First-principles data

Task: estimate the HSE06 + SOC result for conduction-band electrons in TiS (No. 187).
Answer: thermoelectric power at 300 K and a carrier density of 1e+18 cm⁻³ 6 μV/K, thermoelectric power at 300 K and a carrier density of 1e+19 cm⁻³ 6 μV/K, thermoelectric power at 300 K and a carrier density of 1e+20 cm⁻³ 3 μV/K and thermoelectric power at 300 K and a carrier density of 1e+21 cm⁻³ -7 μV/K